[r²SCAN] La4Ir8P7 (P21/m): electrons per atom (filled shells, La 5d) = 2.3, band centre from the Fermi level (filled shells, La 5d) = -3.25 eV, electrons per atom (filled shells, La 4f) = 0.2, band centre from the Fermi level (filled shells, La 4f) = -2.26 eV, electrons per atom (filled shells, Ir 5d) = 7.9, band centre from the Fermi level (filled shells, Ir 5d) = -3.51 eV
[r²SCAN] Ta4Nb2W5 (P-1): electrons per atom (filled shells, Ta 5d) = 4.0, band centre from the Fermi level (filled shells, Ta 5d) = -1.96 eV, electrons per atom (filled shells, Nb 4d) = 4.3, band centre from the Fermi level (filled shells, Nb 4d) = -2.01 eV, electrons per atom (filled shells, W 5d) = 4.9, band centre from the Fermi level (filled shells, W 5d) = -2.25 eV
[r²SCAN] FeNi14P (P4/mmm): electrons per atom (filled shells, Fe 3d) = 6.6, band centre from the Fermi level (filled shells, Fe 3d) = -3.59 eV, electrons per atom (filled shells, Ni 3d) = 8.8, band centre from the Fermi level (filled shells, Ni 3d) = -2.34 eV, electrons per atom (filled shells, P 3p) = 3.8, band centre from the Fermi level (filled shells, P 3p) = -6.01 eV
[r²SCAN] Ca2YMg (P4mm): electrons per atom (filled shells, Y 4d) = 2.4, band centre from the Fermi level (filled shells, Y 4d) = -0.82 eV
[r²SCAN] Hf3Co2In3 (P-62m): electrons per atom (filled shells, In 5p) = 2.3, band centre from the Fermi level (filled shells, In 5p) = -3.13 eV
[r²SCAN] Ca5PtGe2 (I4/mcm): electrons per atom (filled shells, Pt 5d) = 9.6, band centre from the Fermi level (filled shells, Pt 5d) = -2.65 eV, electrons per atom (filled shells, Ge 4s) = 1.7, band centre from the Fermi level (filled shells, Ge 4s) = -8.03 eV, electrons per atom (filled shells, Ge 4p) = 4.0, band centre from the Fermi level (filled shells, Ge 4p) = -1.77 eV
[r²SCAN] CoNi2ZnN (P4/mmm): electrons per atom (filled shells, Co 3d) = 7.8, band centre from the Fermi level (filled shells, Co 3d) = -2.42 eV, electrons per atom (filled shells, Ni 3d) = 8.8, band centre from the Fermi level (filled shells, Ni 3d) = -2.07 eV, electrons per atom (filled shells, Zn 3d) = 10, band centre from the Fermi level (filled shells, Zn 3d) = -7.45 eV
[r2SCAN+U] A-site-ordered perovskite YbCu3Mn4O12: electrons per atom (filled shells, Yb 5d) = 1.0, band centre from the Fermi level (filled shells, Yb 5d) = -4.57 eV, electrons per atom (filled shells, Yb 4f) = 13.2, band centre from the Fermi level (filled shells, Yb 4f) = -1.74 eV, electrons per atom (filled shells, Cu 3d) = 9.2, band centre from the Fermi level (filled shells, Cu 3d) = -4.31 eV
[r²SCAN] BaSr2Ga (I4/mmm): electrons per atom (filled shells, Ba 5p) = 6.0, band centre from the Fermi level (filled shells, Ba 5p) = -14.14 eV, electrons per atom (filled shells, Ga 4s) = 1.8, band centre from the Fermi level (filled shells, Ga 4s) = -5.67 eV, electrons per atom (filled shells, Ga 4p) = 3.0, band centre from the Fermi level (filled shells, Ga 4p) = -1.05 eV
[r2SCAN+rVV10] ReTeSeCl4 (I-4): electrons per atom (filled shells, Re 5d) = 5.6, band centre from the valence band top (filled shells, Re 5d) = -2.67 eV, electrons per atom (filled shells, Te 5s) = 1.9, band centre from the valence band top (filled shells, Te 5s) = -10.71 eV, electrons per atom (filled shells, Te 5p) = 3.1, electrons per atom (filled shells, Se 4p) = 4.0
[r²SCAN] Sr2In3Ge2 (C2/m): electrons per atom (filled shells, In 5s) = 1.4, band centre from the Fermi level (filled shells, In 5s) = -4.85 eV, electrons per atom (filled shells, In 5p) = 2.0, band centre from the Fermi level (filled shells, In 5p) = -2.74 eV, electrons per atom (filled shells, Ge 4s) = 1.5, band centre from the Fermi level (filled shells, Ge 4s) = -8.24 eV
[r²SCAN] LaAg2SnSi (I4mm): electrons per atom (filled shells, La 5d) = 2.2, band centre from the Fermi level (filled shells, La 5d) = -2.40 eV, electrons per atom (filled shells, La 4f) = 0.2, band centre from the Fermi level (filled shells, La 4f) = -1.66 eV, electrons per atom (filled shells, Ag 4d) = 9.7, band centre from the Fermi level (filled shells, Ag 4d) = -5.37 eV
[r²SCAN] Sr2CoAsN (P4/mmm): electrons per atom (filled shells, Co 3d) = 7.5, band centre from the Fermi level (filled shells, Co 3d) = -2.45 eV, electrons per atom (filled shells, As 4s) = 1.8, band centre from the Fermi level (filled shells, As 4s) = -10.01 eV, electrons per atom (filled shells, As 4p) = 4.6, band centre from the Fermi level (filled shells, As 4p) = -1.88 eV
[r²SCAN] MgCo3Ru3P4 (P-6m2): electrons per atom (filled shells, Co 3d) = 7.9, band centre from the Fermi level (filled shells, Co 3d) = -2.01 eV, electrons per atom (filled shells, Ru 4d) = 7.4, band centre from the Fermi level (filled shells, Ru 4d) = -3.05 eV, electrons per atom (filled shells, P 3p) = 3.6, band centre from the Fermi level (filled shells, P 3p) = -5.33 eV
[r²SCAN] La2Cu3AuGa4 (P-4m2): electrons per atom (filled shells, La 5d) = 2.2, band centre from the Fermi level (filled shells, La 5d) = -2.31 eV, electrons per atom (filled shells, La 4f) = 0.2, band centre from the Fermi level (filled shells, La 4f) = -1.75 eV, electrons per atom (filled shells, Cu 3d) = 9.7, band centre from the Fermi level (filled shells, Cu 3d) = -3.19 eV
[r2SCAN+U] K2MnVCl6 (P21/c): electrons per atom (filled shells, K 3p) = 6.0, band centre from the valence band top (filled shells, K 3p) = -13.13 eV, electrons per atom (filled shells, Mn 3d) = 5.2, band centre from the valence band top (filled shells, Mn 3d) = -4.14 eV, electrons per atom (filled shells, V 3d) = 3.6, band centre from the valence band top (filled shells, V 3d) = -0.88 eV
[r²SCAN] Ba2Pt4In3 (Cmce): electrons per atom (filled shells, Ba 5p) = 5.9, band centre from the Fermi level (filled shells, Ba 5p) = -13.41 eV, electrons per atom (filled shells, Pt 5d) = 9.2, band centre from the Fermi level (filled shells, Pt 5d) = -2.98 eV, electrons per atom (filled shells, In 5s) = 1.3, band centre from the Fermi level (filled shells, In 5s) = -5.86 eV
[r²SCAN] HfCoPdGa (F-43m): electrons per atom (filled shells, Hf 5d) = 3.1, band centre from the Fermi level (filled shells, Hf 5d) = -3.02 eV, electrons per atom (filled shells, Co 3d) = 7.8, band centre from the Fermi level (filled shells, Co 3d) = -2.53 eV, electrons per atom (filled shells, Pd 4d) = 9.1, band centre from the Fermi level (filled shells, Pd 4d) = -4.29 eV
[r²SCAN] La2Ag4Zn5 (Fmmm): electrons per atom (filled shells, La 5d) = 2.7, band centre from the Fermi level (filled shells, La 5d) = -2.05 eV, electrons per atom (filled shells, La 4f) = 0.2, band centre from the Fermi level (filled shells, La 4f) = -1.86 eV, electrons per atom (filled shells, Ag 4d) = 9.8, band centre from the Fermi level (filled shells, Ag 4d) = -5.31 eV
[r²SCAN] Ni2Rh (C2/c): electrons per atom (filled shells, Ni 3d) = 8.7, band centre from the Fermi level (filled shells, Ni 3d) = -2.26 eV, electrons per atom (filled shells, Rh 4d) = 8.3, band centre from the Fermi level (filled shells, Rh 4d) = -3.09 eV
[r²SCAN] ScPd5Si (P4/mmm): electrons per atom (filled shells, Sc 3d) = 1.7, band centre from the Fermi level (filled shells, Sc 3d) = -2.57 eV, electrons per atom (filled shells, Pd 4d) = 9.3, band centre from the Fermi level (filled shells, Pd 4d) = -3.14 eV, electrons per atom (filled shells, Si 3p) = 2.7, band centre from the Fermi level (filled shells, Si 3p) = -4.21 eV
[r2SCAN+rVV10] Rb3Y2ScS6 (C2/m): electrons per atom (filled shells, Rb 4p) = 6.0, band centre from the valence band top (filled shells, Rb 4p) = -10.28 eV, electrons per atom (filled shells, Y 4d) = 1.7, electrons per atom (filled shells, Sc 3d) = 1.5, electrons per atom (filled shells, S 3p) = 5.0, band centre from the valence band top (filled shells, S 3p) = -1.52 eV
[r²SCAN] CaMg4Au2 (P42/mnm): electrons per atom (filled shells, Au 5d) = 9.8, band centre from the Fermi level (filled shells, Au 5d) = -5.07 eV
[r²SCAN] Hf2PdZnGe2 (Pmc21): electrons per atom (filled shells, Hf 5d) = 3.2, band centre from the Fermi level (filled shells, Hf 5d) = -2.58 eV, electrons per atom (filled shells, Pd 4d) = 9.2, band centre from the Fermi level (filled shells, Pd 4d) = -4.02 eV, electrons per atom (filled shells, Zn 3d) = 9.9, band centre from the Fermi level (filled shells, Zn 3d) = -8.06 eV
[r²SCAN] LiYSe2 (R-3m): electrons per atom (filled shells, Y 4d) = 1.8, electrons per atom (filled shells, Se 4p) = 4.9, band centre from the valence band top (filled shells, Se 4p) = -1.86 eV
[r²SCAN] Cu4Zn8In (I4/mmm): electrons per atom (filled shells, In 5p) = 3.2, band centre from the Fermi level (filled shells, In 5p) = -3.77 eV
[r²SCAN] La2Co4Ge3P (P4mm): electrons per atom (filled shells, La 5d) = 2.3, band centre from the Fermi level (filled shells, La 5d) = -2.84 eV, electrons per atom (filled shells, La 4f) = 0.2, band centre from the Fermi level (filled shells, La 4f) = -1.90 eV, electrons per atom (filled shells, Co 3d) = 7.9, band centre from the Fermi level (filled shells, Co 3d) = -1.81 eV
[r²SCAN] LaCuZn (Pmma): electrons per atom (filled shells, Zn 3d) = 9.9, band centre from the Fermi level (filled shells, Zn 3d) = -7.35 eV
[r2SCAN+rVV10] Ba3NbAs3O (Pnma): electrons per atom (filled shells, Ba 5p) = 6.0, band centre from the valence band top (filled shells, Ba 5p) = -12.86 eV, electrons per atom (filled shells, Nb 4d) = 3.7, band centre from the valence band top (filled shells, Nb 4d) = -2.55 eV, electrons per atom (filled shells, As 4s) = 1.7, band centre from the valence band top (filled shells, As 4s) = -9.33 eV
[r2SCAN+rVV10] C17H13ClCuN4O4 (P-1): electrons per atom (filled shells, N 2p) = 3.1, band centre from the valence band top (filled shells, N 2p) = -6.06 eV, electrons per atom (filled shells, H 1s) = 0.7, band centre from the valence band top (filled shells, H 1s) = -6.33 eV, electrons per atom (filled shells, Cl 3p) = 5.7, band centre from the valence band top (filled shells, Cl 3p) = -1.33 eV
[r²SCAN] La7Ru2Ge2 (Imm2): electrons per atom (filled shells, Ge 4s) = 1.4, band centre from the Fermi level (filled shells, Ge 4s) = -7.96 eV, electrons per atom (filled shells, Ge 4p) = 3.0, band centre from the Fermi level (filled shells, Ge 4p) = -1.81 eV
[r2SCAN+rVV10] TiHSeCl (R3m): electrons per atom (filled shells, Ti 3d) = 2.8, band centre from the valence band top (filled shells, Ti 3d) = -2.93 eV, electrons per atom (filled shells, H 1s) = 1.1, band centre from the valence band top (filled shells, H 1s) = -5.28 eV, electrons per atom (filled shells, Se 4p) = 4.3, band centre from the valence band top (filled shells, Se 4p) = -2.32 eV